Computed values

With r²SCAN, we obtain for Bi3IrO7 (Cmcm, No. 63) a volume of 14.0 Å³/atom.

With r²SCAN, we obtain for Ca2HgAsP (Cmc21, No. 36) a volume of 24.3 Å³/atom.